First-principles data

With PET-OMat-S (machine-learned potential), we obtain for MnInAl2 in I4/mmm, tetragonal a volume of 16 Å³/atom.
Calculations on Ge2MgS2Te in P3m1, trigonal with HSE06 yield a calculated smallest direct gap of 1.183 eV.
With LDA (VWN), we obtain for Ta3NbRh4In2 in Amm2, orthorhombic (under biaxial strain of +1.6% in the (010) plane) a density of states within about 0.2 eV of the Fermi level of 0.743 states/eV per atom.
Calculations on SnGe4Si in Imm2, orthorhombic (3 GPa) with SevenNet-l3i5 (machine-learned potential) yield a volume of 24 Å³/atom.
Calculations on MgZr2In in Fm-3m, cubic with PBEsol yield a density of states within about 0.2 eV of the Fermi level of 0.967 states/eV per atom and a mean Fermi velocity of 2.619 10⁵ m/s.
Calculations on Al2BP2As in P3m1, trigonal ((10-10) in-plane biaxial strain of -1.5%, no out-of-plane cell relaxation) with r²SCAN yield an energy relative to the unstrained cell of 6.820 meV/atom and a mean in-plane stress, positive in tension of -4.051 GPa.
Calculations on W2Co in I4/mcm, tetragonal with MACE-MPA-0 (machine-learned potential) yield a formation energy of 0.0 eV/atom.
With r²SCAN, we obtain for InAl2P2Bi in Cm a volume of 25 Å³/atom.
With r²SCAN, we obtain for wurtzite BeS (under biaxial strain of +2% in the (0001) plane) a lowest optical phonon at the zone centre (negative if imaginary) of 166.2 cm⁻¹, a mean lattice thermal conductivity at 300 K of 89.34 W/(m K), a lattice thermal conductivity across the c axis at 300 K of 88.87 W/(m K), a lattice thermal conductivity along the c axis at 300 K of 90.28 W/(m K) and a mean lattice thermal conductivity at 300 K with a single isotope of each element of 95.10 W/(m K).
With PBEsol, we obtain for BaSr3Zn4In4 in Pm, monoclinic a bulk modulus of 40 GPa.
With LDA, we obtain for ordered GaP0.5Sb0.5 in Pmc21, orthorhombic a formation energy of -0.2 eV/atom.
In experiments on AgGaS2 (chalcopyrite, I-42d), the electronic permittivity is 5.7 and the refractive index is 2.4. With r²SCAN, we obtain for AgGaS2 in P3m1 a lowest optical phonon at the zone centre (negative if imaginary) of 47.17 cm⁻¹, a mean electronic relative permittivity of 8.691 and a long-wavelength refractive index (mean over directions) of 2.948.
Calculations on HfRuIrAl in F-43m, cubic (uniaxial strain ε = +1% along [111]) with HSEsol yield a volume of 15 Å³/atom.
Calculations on Pb3Sn3SeS5 in Cm, monoclinic (under biaxial strain of -0.75% in the (100) plane) with LDA yield an energy relative to the unstrained cell of 0.708 meV/atom and a mean in-plane stress, positive in tension of -0.609 GPa.
With PET-OMAD-S (machine-learned potential), we obtain for Ti3InZn2 in P4/mmm, tetragonal (remark: without LO-TO splitting) a highest zone-center phonon of 251 cm-1.
Calculations on HfPd2Mg in P63/mmc, hexagonal with HISS yield a density of states within about 0.2 eV of the Fermi level of 0.507 states/eV per atom.